{"formula": "low-density amorphous InGaZnO4 (5.24 g/cm³)", "case": "Zn atom (neighbours O at 1.94, 1.95, 1.98 and 2.17 Å; nearest metal In at 3.10 Å; 2.6 Å from the defect) at interstitial H (charge +1; as a hydroxyl; nearest metals Ga at 2.5 Å, Ga at 2.6 Å, Zn at 2.6 Å, In at 2.7 Å and Ga at 2.9 Å)", "xc": "r²SCAN", "remark": "such values missed their lab check; a learned potential made the glass", "⁶⁷Zn quadrupolar coupling constant C_Q [MHz]": 19.9, "η (EFG)": 0.44}